{"formula": "monoclinic zirconia", "sg": "P21/c, No. 14", "case": "Cr(Zr), charge 0, spin 1, about C1 symmetry, nucleus: O with 1 Cr at 1.80 Å and 2 Zr at 2.15 to 2.20 Å, 1.8 Å from the atom with the most spin", "xc": "HSE06 hybrid DFT", "PAW-sphere p spin population of the atom [electrons]": -0.037}
{"formula": "monoclinic hafnium oxide", "sg": "P21/c, No. 14", "case": "C(O)-Sr(Hf) complex, charge -1, spin 1/2, on the O site with 3 Hf at a mean 2.08 Å, about C1 symmetry, nucleus: O with 3 Hf at 2.06 to 2.09 Å, 2.75 Å from the atom with the most spin", "xc": "HSE06 hybrid DFT", "PAW-sphere p spin population of the atom [electrons]": 0.022}